DFT results

According to r2SCAN, BaCu8P4 (I4/m) (substrate: Fe(001)) has a strain at the best simple match to Fe(001) of 15.2 % and a smallest cell that fits Fe(001) within 2% of 107 Å².